Computed values

NbV3C2As2 (P3m1); DFT-r2SCAN; mean Bader charge (Nb): 1.46 e; mean Bader charge (V): 1.35 e; mean Bader charge (C): -1.79 e; mean Bader charge (As): -0.97 e
YNiZn2 (No. 63); DFT-r2SCAN; unscreened plasma energy of free electrons: 5.53 eV; least unscreened plasma energy over polarisations: 3.86 eV; lowest plasmon: 13.37 eV; plasmonic quality −ε1/ε2 at 633 nm: 0.68; sunlight absorbed by an opaque piece: 31 %; daylight through a 10 nm film: 33 %
Mg2NiAl3 (No. 194); DFT-r2SCAN; states at the Fermi level: 0.29 per eV per atom
Mg2NiIn2 (I41/amd); DFT-r2SCAN; formation energy: -0.12 eV/atom
LiCaPuO5 (No. 15); r2SCAN+U; largest spin moment within a sphere: 1.11 μB; mean spin splitting in the top 1 eV of filled states: 0.031 eV; mean spin splitting in the bottom 1 eV of empty states: 0.011 eV; best other order less best altermagnet: -0.2 meV per magnetic atom
TmHfF7 (P21); DFT-HSE06 (remark: 4f levels left out); calculated least direct gap: 9.20 eV; calculated band gap with spin-orbit coupling: 9.10 eV; calculated least direct gap with spin-orbit coupling: 9.12 eV
La3W2N6 (No. 139); DFT-r2SCAN; states at the Fermi level: 0.36 per eV per atom
Rb2Na2PuSe4 (No. 12); r2SCAN+rVV10; volume: 29.9 Å³/atom